Computed values

Compound & Space group & Theory & Electronic density of states near the Fermi level (within about 0.4 eV) [states/eV per atom] & G_Hill [GPa] & VRH Young's modulus [GPa] & max. Γ phonon freq. (computed cell) [cm-1] & Enthalpy of mixing ΔH_mix from the P4/nmm end members MgCoSn and MgIrSn [meV atom⁻¹] & ν (Hill average) \\
\hline
Mg4CoIr3Sn4 & I-42m & PBEsol & 0.468 & 32.01 & 86.00 & 278.7 & 3.610 & 0.343 \\